Computed values

Formula & System & Functional & Remark & Formation energy E_f [eV] \\
\hline
GeP & neutral P vacancy (site 3 of 3) in a sheet, 36-atom cell, Ge-rich & DFT-PBEsol & doubtful: it includes the strain energy of another functional's geometry & 1.83 \\